Calculated properties

According to PBE, monoclinic KB3O5 [Cc] has a net magnetic moment μ of 0.0 Bohr magnetons per atom.
At the r2SCAN level, hexagonal FeNiGe [P6_3/mmc] shows a maximum on-site magnetic moment of 2.79 μB, a magnetization of 0.00 T, an absolute value of the spin polarization at EF of 0.0 % and a ferromagnetic stabilization energy relative to the lowest competing magnetic order of -51 meV per magnetic atom.
At the r²SCAN+rVV10 level, ZrBr [P-6m2] shows a theoretical electronic band gap of 0.0 eV.
According to rev-vdW-DF2, orthorhombic ScTeI [Pmmn] has a formation enthalpy of -1.3 eV/atom.
At the PBE level, orthorhombic LaRhSb [Pnma] shows a mass density of 8.50 g/cm^3, an energy above the lowest-energy combination of other phases of -45 meV atom⁻¹, a cohesive energy (E_coh) of 5.20 eV/atom and a DOS at the Fermi level of 0.84 per eV per atom.
According to r2SCAN, CsCl-type CsBr [Pm-3m] has a theoretical electronic band gap of 5.2 eV. As measured, it has a band gap of 7.3 eV.
At the r²SCAN+rVV10 level, monoclinic CH5PO [C2/m] shows a theoretical smallest direct gap of 3.07 eV.
According to r2SCAN, tetragonal CaZrIr4Si4 [P4/mmm] has a cell volume per atom of 16 Å³ per atom.
According to PBE, ullmannite-type PdSbS has a theoretical electronic band gap of 0.0 eV.
At the r²SCAN+D4 level, monoclinic SiOCl2 [C2/m] shows a net magnetic moment μ of 0.0 Bohr magnetons per atom.
According to r2SCAN, BiTe [P-3m1] has a net magnetic moment μ of 0.0 Bohr magnetons per atom.
At the r2SCAN level, NaHS [P21/m] shows a bulk modulus B of 23 GPa.
According to PBEsol+DMFT at 600 K with a fixed double counting, tetragonal Cr3GaN [P-4m2] (double counting: fixed, kelvin: 600) has a magnetic-ion character at the poorer band edge in DMFT, set to 0 if gapless or if a wide band determines the gap of 0.0 %.
According to PBE0, rhombohedral KB2F7 [R-3m] has a net magnetic moment μ of 0.0 Bohr magnetons per atom.
At the PBE level, LaAu2Al [Cmcm] shows a formation enthalpy of -0.7 eV/atom.
At the a learned potential, harmonic, on a structure that the potential relaxed and DFT didn't level, monoclinic NaSb [P2_1/c] (element: Na) shows a wavenumber of the lowest-lying q = 0 optical phonon computed with an ML potential (negative for an unstable mode) of 26 1/cm, an ω_max(Γ) (MLIP, no LO-TO splitting) of 180 1/cm, a lowest vibrational wavenumber among modes that double the unit cell (machine-learned force field, negative when imaginary) of 19 1/cm, a MLIP minimum phonon frequency ω_min (negative if imaginary, otherwise 0) of 0 1/cm, a MLIP maximum phonon frequency of 184 1/cm and an average vibrational frequency calculated with a machine-learned force field of 113 1/cm.